rev-vdW-DF2 predicts that an ordered monolayer of the amine C4H11N (R-NH2 → RNH2*, R = butyl) on clean ruthenium (10-10) surface (remark: this kind of calculation missed its lab check) has a surface density that minimises the energy per molecule, of the two values 3.49 and 4.36 of 3.49 molecules/nm².
transition-state theory with Eckart tunneling on PW6B95-D3(BJ)//ωB97X-D3(BJ) predicts that the protonolysis reaction SiBr2Cl2(g) + HCl(g) → SiBrCl3(g) + HBr(g) (remark: the same calculation in ωB97M-V missed its lab check on rates) has a log₁₀[k∞(100 °C)/(cm³ molec⁻¹ s⁻¹)] of -35.4, a log₁₀[k∞(200 °C)/(cm³ molec⁻¹ s⁻¹)] of -30.7, a log₁₀[k∞(300 °C)/(cm³ molec⁻¹ s⁻¹)] of -27.6 and a log₁₀[k∞(400 °C)/(cm³ molec⁻¹ s⁻¹)] of -25.4.
r2SCAN meta-GGA gives an excess nitrogen atom in a-Ir45Ta55 (in one cell, at the highest saddle of the easiest endless path, with nearby atoms Ta 1.98, Ir 2.05, Ta 2.12, Ta 2.37 Å away) (remark: a learned potential made the glass) a N imaginary frequency, lowest of 3 modes, frozen-host approximation of 206 1/cm, a vibrational wavenumber of N in the frozen host (intermediate of three modes) of 336 1/cm and a ν_max of the three N modes (host fixed) of 694 1/cm.
r2SCAN on HSE06 geometries predicts that Au on Si's site in 3C-SiC (F-43m) (3C polytype, charge -2, spin 1/2, about Cs symmetry, nucleus: C with 3 Si at 1.80 to 1.83 Å and 1 Au at 2.14 Å, 3.47 Å from the atom with the most spin, mean of 2 alike) (remark: in a test radical the isotropic part was over 25% off the all-electron value) has an isotropic ¹³C hyperfine coupling constant of 11.6 MHz and a dipolar part of the ¹³C hyperfine interaction, (A∥ − A_iso)/2 of 8.59 MHz.